Simulation summary

Sc2Au2Sn in P4/mbm by r2SCAN => atomic volume 20.4 Å^3/atom
K2TiO3 in Cmcm by derived from AMSET without the carriers' screening of phonons (r2SCAN's bands fitted to HSE06's, with spin-orbit coupling), and from the phonons' Boltzmann equation (r2SCAN+U) => peak p-type ZT at room temperature with the calculated lattice thermal conductivity 0.018
NiTeO$_4$ in P2$_1$/c, monoclinic, start: r²SCAN by G0W0 from r2SCAN => G0W0 quasiparticle band gap (r2SCAN starting point) 2.23 eV, minimum direct quasiparticle gap within a single spin channel (G_0W_0, r²SCAN starting point) 2.23 eV, CBM exchange splitting ΔE$_{ex}$ (G₀W₀/r²SCAN) 0.00 eV, spin splitting ΔE$_{VBM}$ (G₀W₀/r²SCAN) 0.00 eV
Zr$_5$Ga$_2$C$_3$ in R-3m, rhombohedral by r2SCAN => atomic volume 16.2 Å^3/atom
GaTaO4 in C2/m by r2SCAN => phononic thermal conductivity κ$_{ph}$ parallel to the crystallographic a axis at room temperature from the BTE at the r2SCAN level 7.19 W m-1 K-1, lattice thermal conductivity along the b axis at room temperature (BTE, r2SCAN) 11.54 W m-1 K-1, lattice contribution to the c-axis thermal conductivity at room temperature from Boltzmann transport theory at the r2SCAN level 8.03 W m-1 K-1, Λ$_{50}$ at room temperature (phonon BTE, r2SCAN) 65.4 nm, κ$_L$ (avg., isotopically pure, 300 K, r2SCAN-BTE) 9.03 W m-1 K-1, four-phonon contribution to the total scattering rate of heat-carrying phonons at room temperature (BTE, r2SCAN) 5.8 %
Ag2ReCl6 in R-3 by r2SCAN+rVV10 => density 5.04 g cm⁻³, energy relative to competing phases -33 meV atom⁻¹, cohesive energy per atom 3.26 eV per atom
Nb$_3$Mo$_3$AlSn(02-21) surface in R3, rhombohedral by r2SCAN => surface formation energy 2.49 J/m²
Hf$_6$C$_5$ in C2/m, monoclinic by r2SCAN+rVV10 => net magnetic moment μ 0.00 Bohr magnetons per atom
CeRhAl$_4$Si$_2$(101) surface in P4/mmm, tetragonal by r2SCAN => surface formation energy 1.28 J/m²
HgIn2Se3 in R3m by r2SCAN+rVV10 => bulk modulus B$_0$ 31 GPa
Hf$_3$Co$_2$Si$_3$ in Cmcm, orthorhombic by r2SCAN => atomic volume 15.0 Å^3/atom
In$_4$S$_3$ in Pnnm, orthorhombic, temperature: 600, carriers: holes, doping: 19 by strained cells' stresses (r2SCAN+rVV10) => P-wave modulus M as provided to AMSET 63 GPa